Calculated properties

* monoclinic O₂Zr, Zr-site Hf paired with Zr-site Ga (Hf_{Zr}–Ga_{Zr}), charge 0, spin 1/2, about C1 symmetry, nucleus: O with 1 Ga at 2.17 Å and 2 Zr at 2.28 to 2.29 Å, with the most spin: PBEsol on HSE06 geometries (remark: a lower, rearranged state exists) ¹⁷O hyperfine coupling (Axx + Ayy + Azz)/3 -23.6 MHz, ¹⁷O dipolar hyperfine coupling T (A∥ = a_iso + 2T) -89.5 MHz, e²qQ/h for ¹⁷O -8.82 MHz, N↑ − N↓ in the atom's Voronoi cell 0.623 electrons
* CH3CH(CH3)O adsorbed on Si/Ti-terminated C54-TiSi2(131) (axes a < b < c): RPBE//rev-vdW-DF2 (remark: the same calculation in rev-vdW-DF2 missed its lab check) ΔEf (vs. CH₄(g), H₂O(g), H₂(g)) 1.30 eV
* trisilylamine adsorbed on a free monolayer of WS2, coverage 0.72 per nm², intact: HSE06-D3//r²SCAN+rVV10 (remark: not checked against measurements) adsorption energy E_ads (negative = exothermic) -0.84 eV
* wurtzite AlN, vacant Al site paired with Al-site Ga (Va_{Al}–Ga_{Al}), charge -1, spin 1, about C1 symmetry, nucleus: Al with 4 N at 1.87 to 1.90 Å, 1.87 Å from the atom with the most spin: r²SCAN on HSE06 geometries quadrupole coupling constant CQ(²⁷Al) 3.62 MHz, N↑ − N↓ in the atom's Voronoi cell -0.002 electrons
* VN (P-6m2), Ge on V's site: PBEsol on r²SCAN geometries (remark: not checked against measurements) solution energy of Ge relative to bulk Ge and bulk V 5.43 eV
* α-Ga₂O₃ (R-3c) doped with Ce on 1.56% of the Ga sites (6.5×10²⁰ cm⁻³), non-SOC calculation, ordered array of neutral impurities, host at its undoped r2SCAN lattice constants: TASK on r²SCAN geometries (remark: the same calculation in HSE06 missed its lab check; dopant states pin the Fermi level, so the carrier count is an estimate) calculated shift in bandgap energy from the undoped to the doped crystal (host-like band edges) 0.077 eV
* a-InZnO (In:Zn = 1:5), H atom (neighbours Zn at 1.75 Å (which has 2 O), Zn at 1.87 Å (3 O); nearest O at 2.94 and 3.02 Å) at an O vacancy holding one H (charge 0; as H on metal; the missing O was bonded to 1 In and 3 Zn; nearest metals Zn at 1.7 Å, Zn at 2.0 Å, Zn at 2.2 Å, In at 2.7 Å and Zn at 3.2 Å): r²SCAN (remark: a learned potential made the glass) s-orbital spin population in the atom's PAW sphere 0.033 electrons
* interstitial S atom beneath the IrSi(011) surface with Si termination, axis order b < a < c, 1.3 nm⁻² of S, most stable site (depth ≤ 2.15 Å): rev-vdW-DF2 (remark: metastable, as a structure with a displaced host atom lies over 1 eV lower) maximal displacement magnitude among host atoms 0.84 Å, elastic strain energy stored in the host lattice 3.14 eV
* an adlayer of NH on Al/Cu-terminated η2-CuAl(001) (axes b < c < a), 1.23 nm² cell: r²SCAN+rVV10//rev-vdW-DF2 (remark: not checked against measurements; the surface itself rearranges; may be far too high, as forms that rebuild the surface were set aside) adlayer formation energy per adsorbate at 10.6/nm², with gaseous NH₃ and H₂ as reference states -0.60 eV
* atomic H on the TiN(100) surface, least strongly bound atom of the H adlayer (9.8 nm⁻², 7 per cell), lowest-energy site, other adatoms remaining on the surface: rev-vdW-DF2 (remark: metastable, as a structure with two adatoms bonded lies lower) H vibrational frequency (lowest of three modes, frozen lattice) 513 cm^-1, H vibrational frequency (second highest of three modes, frozen lattice) 515 cm^-1, vibrational wavenumber of H in the frozen host (highest of its three modes) 1478 cm^-1
* OH-terminated α-cristobalite SiO₂(101) with 4.9 single Si-OH groups per nm², band of the O-H stretch of weakly hydrogen-bonded OH bonded to Hf and Si (one mode per cell) at the reacting site after the step O-HfCl3* + H2Se → O-HfCl2(SeH)* + HCl (earlier: HfCl4 binds at O-H and loses Cl as HCl), cell area 1.6 nm²: PBEsol (remark: such values missed their lab check in r2SCAN+rVV10; the product may have lower forms) harmonic normal-mode frequency 3289 cm^-1
* periclase (MgO), O-site N paired with Mg-site Li (N_{O}–Li_{Mg}), charge +3, spin 1/2, about Cs symmetry, nucleus: Mg with 6 O at 2.03 to 2.42 Å, 3.23 Å from the atom with the most spin, mean of 2 alike: r²SCAN on HSE06 geometries (remark: the isotropic part lacks core polarization) isotropic part of the ²⁵Mg hyperfine tensor -0.28 MHz, b(²⁵Mg) = (A∥ − a)/2 -0.17 MHz
* InGaZnO₄ (amorphous), Zn atom (bonded to 4 O; 3.46 Å from the defect) at an O vacancy with one H 3.5 Å away (charge -1; as H on metal; the missing O was bonded to 3 In and 1 Ga; the metals nearest to the vacant site are In at 1.6 Å, In at 1.8 Å, In at 2.2 Å, Zn at 3.5 Å and Ga at 3.6 Å): LAK on r²SCAN geometries (remark: such values missed their lab check; a learned potential made the glass; metals trap two of the electrons, and in HSE06 such forms are almost never as stable as charge +1) ⁶⁷Zn quadrupolar coupling constant C_Q -14.4 MHz
* GaAlAs2 (P-4m2) with Zn on 6.25% of the Ga sites (6.8×10²⁰ cm⁻³), ordered alloy, periodic array of neutral dopants, at the undoped r2SCAN lattice, no spin-orbit coupling: r²SCAN (remark: not checked against measurements) shift of the lowest split CBM level upon doping 0.048 eV, spectral weight carried by the lowest level arising from the conduction-band-edge splitting 78 %, doping-induced shift of the second-lowest level of the split conduction band edge 0.219 eV, spectral weight of the second-lowest level of the split conduction band edge 16 %
* the reaction Ti(CH3)* → Ti* + CH3* on Si/Ti-terminated Ti5Si3(0001): rev-vdW-DF2 (remark: this method missed its lab check; the program warned about an electronic state) activation barrier relative to the adsorbed reactant 0.66 eV
* HfO₂ with the monoclinic P21/c structure and dual cation substitution by La (3.12%) and V (3.12%), fully relaxed Hf₃₀LaVO₆₄ supercell, one special quasi-random structure: PBEsol (remark: not checked against measurements) shortest axis of the pseudocubic unit cell 5.106 Å, intermediate pseudocubic lattice constant 5.187 Å, largest of the three pseudocubic cell lengths 5.272 Å
* bare amorphous Al2O3, surface Al atom (bonded to 3 O, and to S of the adsorbate; level with the adsorbate-free surface's top heavy atom) beside reacted EtSH (split into C2H5S (on Al) and H (on O)), coverage 0.90 per nm²: r²SCAN ΔSCF on r²SCAN+rVV10 geometries (remark: its lab check passed, but had no case like this; one small patch, and a learned potential made the glass; other products may be lower) Al 2p3/2 binding energy shift relative to the substrate peak -0.68 eV, initial-state Al 2p3/2 chemical shift referenced to the substrate signal -0.71 eV, Al 2p3/2 final-state shift vs. the substrate line 0.03 eV
* Hf₀.₅Zr₀.₅O₂ on SiO₂/Si(001), Si atom (bonded to 4 O at 1.59 to 1.62 Å; 3.5 Å from the defect's centre; 1.7 Å into the amorphous SiO2 from the SiO2/Hf0.5Zr0.5O2 interface nearest the channel's lower face) at an O vacancy (charge +2; 0.9 Å into the amorphous Hf0.5Zr0.5O2 from the SiO2/Hf0.5Zr0.5O2 interface nearest the channel's lower face) in a stack: HSE06 ΔSCF (remark: atoms' shifts narrowly missed their lab check; one small model of the interface; includes a wider rearrangement of the stack; atoms move off their sites; the frozen core made Si's shifts 12% too large in test molecules) EB(Si 2p, with defect) − EB(Si 2p, same atom without defect) -0.12 eV
* zinc-blende SiGe (F-43m), B on Ge's site next to P on Ge's site, an ordered alloy, charge 0, Cs symmetry, local vibrational mode: the 8th highest of 10, in a phonon gap: r²SCAN fraction of the mode's kinetic energy on a Si atom 2.10 Å from the defect's B atom (largest fraction among 3 such atoms) 0.28, 2nd largest fractional contribution to the mode kinetic energy among the 3 Si neighbours 2.10 Å away from the B of the defect 0.16, fractional contribution of the defect's boron atom to the kinetic energy of the mode 0.13, fraction of the mode's kinetic energy on a nearby Ge atom 0.06, kinetic energy fraction of the mode localised on the 3rd largest contributor of the 3 Si neighbours at 2.10 Å from the defect B 0.04, mode KE fraction on one Si (2.12 Å from defect B) 0.03
* reaction Rh(C2H4)2(acac)(g) + 3/14 CH3OH(g) → Rh(s) + 5/7 Hacac(g) + 17/7 C2H4(g) + 3/14 HCHO(g) + 4/7 CO(g), Hacac: acetylacetone (enol), acac: acetylacetonate: rev-vdW-DF2 (remark: this method missed its lab check, putting depositions too far uphill) ΔEel for the reaction 1.24 eV, thermodynamic driving force as ΔG of reaction at 200 °C, each gas at 1 bar -1.05 eV, thermodynamic driving force as ΔG of reaction at 300 °C, each gas at 1 bar -1.47 eV, thermodynamic driving force as ΔG of reaction at 400 °C, each gas at 1 bar -1.89 eV
* amorphous multicomponent oxide with In, Ga and Zn cations in a mole ratio of 1:1:4, O atom (bonded to 1 Ga and 3 Zn; 3.05 Å from the defect) at an O vacancy holding one H (charge +1; as H on metal; the missing O was bonded to 1 In and 3 Zn; nearest metals Zn at 1.8 Å, Zn at 1.8 Å, Zn at 2.0 Å, In at 2.4 Å and Ga at 3.6 Å): HSE06 on r²SCAN geometries (remark: such values missed their lab check; a learned potential made the glass) ¹⁷O quadrupolar coupling constant C_Q -2.51 MHz
* gaseous GaMe2(SiMe3), name: dimethyl(trimethylsilyl)gallium: binary-encounter-Bethe (BEB) theory on Hartree-Fock orbitals with an ωB97M-V threshold (remark: this method missed its lab check) maximum total electron ionization cross section σ_max 21.4 Å²
* wurtzite BeO, vacant Be site paired with Be-site Li (Va_{Be}–Li_{Be}), lowest-energy configuration for each charge state: HSE06 (remark: not checked against measurements) (0/-1) charge transition level above the VBM at -1.5% hydrostatic volume change 1.612 eV, (0/-1) charge transition level above the VBM at +1.5% hydrostatic volume change 1.574 eV, Fermi level above EV at which the stable charge state changes between 0 and -1, with -2% biaxial strain in the (001) plane 1.690 eV, Fermi level above EV at which the stable charge state changes between 0 and -1, with +2% biaxial strain in the (001) plane 1.401 eV, (0/-1) charge transition level above the VBM at -1% strain under uniaxial stress along [100], most favorable defect orientation 1.606 eV, (0/-1) charge transition level above the VBM at +1% strain under uniaxial stress along [100], most favorable defect orientation 1.530 eV
* Sc-doped ZnO (P63mc, 1.39% of Zn sites substituted, 5.9×10²⁰ cm⁻³), non-SOC calculation, ordered array of neutral impurities, host at its undoped r2SCAN lattice constants: TASK on r²SCAN geometries (remark: not checked against measurements) Fermi energy above the conduction band edge for jellium doping of the pure host to the same electron density 0.793 eV
* the gas-phase dissociative ionization e⁻ + LaCl3(py) → LaCl3 + pyridine⁺ + 2 e⁻, py: pyridine: ωB97M-V//ωB97X-D3(BJ) (remark: not checked against measurements) 0 K thermochemical threshold energy 10.50 eV
* substitutional Pb on the Te site in freestanding 2H-MoTe₂ monolayer: HSE06 (remark: a charge is only barely stable; such values missed their lab check) (+/0) level relative to the valence band maximum 0.14 eV, (+/0) level's depth below the conduction band minimum 1.43 eV, (+1/0) charge transition level relative to the vacuum level -5.08 eV
* CTa (Fm3̄m), Fe diffusion via vacancies, replacing tantalum, with a tantalum-site vacancy as its partner: optB86b-vdW on r²SCAN geometries (remark: the same calculation in r2SCAN missed its lab check) activation energy of diffusion at a fixed vacancy concentration 4.36 eV
* amorphous HfO₂ bearing 6.7 fluorine atoms per square nanometer, C atom (bonded to 3 H and C) of intact adsorbed acetic acid, adsorbed at a surface density of 0.84 × 10¹⁴ per cm²: HSE06 ΔSCF on r²SCAN+rVV10 geometries (remark: not checked against measurements; one small patch, and a learned potential made the glass; the surface is metastable, as it has a lower form; at best metastable, as a reacted form is lower; a bond of the surface opens) C 1s core-level shift with respect to C bound to 3 H and another C in gaseous AcOH 0.04 eV
* N substituting for O near the a-Al₂O₃/a-InGa₃Zn₂O₈ interface, distance from interface 1 into the amorphous InGa₃Zn₂O₈: 6.3 Å: HISS (remark: one site in one model; a metastable level in HSE06; the same calculation in HSE06 missed its lab check) +1/0 trap level above the valence band edge of amorphous InGa₃Zn₂O₈ 2.81 eV, 0/-1 trap level above the valence band edge of amorphous InGa₃Zn₂O₈ 2.50 eV
* a-GaZnO (Ga:Zn = 5:1), Ga atom (bonded to 4 O at 1.83 to 1.90 Å) (the 3rd highest in coupling of 3 such), pristine, quenched model 7: r²SCAN with semicore states (remark: such values missed their lab check; a learned potential made the glass) ⁷¹Ga quadrupole coupling C_Q (eQV_zz/h) -20.1 MHz
* CTa₂ (P3̄m1), Os diffusion via vacancies, replacing tantalum, with a tantalum-site vacancy as its partner: RPBE on r²SCAN geometries (remark: not checked against measurements) solute–vacancy binding energy (positive = attractive) 0.37 eV
* beta-Ga2O3 (C2/m), C on O's site next to N on O's site, charge +1, at a 3-fold site of O, C1 symmetry, local vibrational mode: the 2nd highest of 2: r²SCAN (remark: may lie within the host's longitudinal optical band) fractional contribution of the defect's carbon atom to the kinetic energy of the mode 0.69, fractional contribution of the defect's nitrogen atom to the kinetic energy of the mode 0.22, mode KE fraction on one Ga (1.96 Å from defect C) 0.03